Computed values

Sc4As3S (space group Cmmm) / WC (remark: doubtful: it includes the strain energy of another functional's geometry) / enthalpy of formation: -1.59 eV per atom